## BiNi6Sb [Cmmm]
DFT-LDA results
volume: 12.6 Å3/atom

## Cu3Ti [Fm-3m]
r2SCAN+D3(BJ) results
volume: 12.3 Å3/atom

## Ag2Sc3Zn3 [P-62m]
HSE12s results
volume: 19.6 Å3/atom

## BaO3Pd [P6322]
DFT-LDA results
volume: 16.4 Å3/atom

## AgCuTi4 [Cmmm]
DFT (PBEsol) results
volume: 15.8 Å3/atom

## ordered Rb0.5Na0.5H [Amm2]
DFT-LDA results
volume: 18.4 Å3/atom

## HfIrNiRh [Pmmm]
DFT-LDA results
volume: 13.9 Å3/atom

## Ag2CuF6Ga [C2/m]
DFT (PBEsol) results
volume: 13.5 Å3/atom

## Hf2Se4I3Br [P1]
r2SCAN+D3(BJ)-ATM results
volume: 31.6 Å3/atom

## Nb2Ru [I4/mmm]
BLYP results
volume: 17.5 Å3/atom

## Ti6Al2C [P-62m]
DFT-LDA results
volume: 14.3 Å3/atom

## F6TaTl [R-3m]
DFT (PBEsol) results
volume: 17.2 Å3/atom